First-principles data

GGA-PBEsol gives KTeOF3 (P21) an a-axis lattice constant of 6.029 Å and a lattice constant c of 7.802 Å.